* unsupported 2-cation-layer (001) slab cleaved from ferroelectric o-ZrO$_2$ (Pca21), polar along c, each face carrying 2 H$_2$O per 27 Å² surface cell: HSE06 on r2SCAN+rVV10 geometries (remark: this method missed its lab check; it may have no barrier to the lower form; sensitive to the arrangement of H; only metastable; the k-mesh can miss a band edge) IE from the bulk valence band edge (P⁺ face) 6.44 eV, IP (bulk VBM, P⁻ surface) 6.76 eV
* a free-standing (110) film of 6 cation layers cut from tetragonal (P42/nmc) Hf0.5Zr0.5O2, indexed on a 3.6 × 3.6 × 5.2 Å cell, Hf and Zr in alternate planes, with 1 × (O replaced by 2 Cl) on each face per 26 Å² cell: HSE06 on r2SCAN+rVV10 geometries (remark: not checked against measurements; the film left that phase as it relaxed, and what it became depends on the search; the k-mesh can miss a band edge) ionisation energy on the higher-vacuum-level side 8.96 eV, ionisation energy I measured to the lower of the slab's two vacuum levels 8.85 eV, χ (face with higher E$_{vac}$) 4.71 eV, EA (lower-vacuum-level face) 4.60 eV